PBEsol run on Au [Fm3̄m, no. 225], phosphorus replacing gold at the 60-degree (1/2)⟨110⟩ dislocation, b = 1/2⟨110⟩, line direction ⟨110⟩, slip plane (111), defect spacing of 8.7 Å along the line finished: distance between P and its closest neighboring atom at the core = 2.49 Å, net charge of P at the dislocation core from Löwdin population analysis = -0.59 e, distance of the lowest-energy site from the dislocation core centre = 3.4 Å, excess Voronoi volume of the lowest-energy site, evaluated in the undecorated dislocation core = -1.3 %